Calculated properties

Formula	Symmetry	Theory	Result
V5MoSi2	P-4m2	DFT (PBEsol)	isotropic shear modulus μ (Hill approximation) 100.8 GPa; Hill-averaged Young's modulus 262.3 GPa; elastic stiffness c11 355.0 GPa; elastic stiffness c12 152.6 GPa; elastic stiffness c13 149.0 GPa; elastic stiffness c33 364.3 GPa
ZnCdSi2P3As	P1	PET-OMAD-S (machine-learned potential)	isotropic shear modulus μ (Hill approximation) 41.06 GPa; Hill-averaged Young's modulus 105.3 GPa; highest phonon frequency at q = 0 for the cell used in the calculation 475.3 cm^-1; polycrystalline Poisson's ratio ν (Hill average) 0.282; longitudinal sound velocity vl (polycrystalline) 5.754 km s⁻¹; transverse acoustic velocity vT in polycrystalline form 3.171 km s⁻¹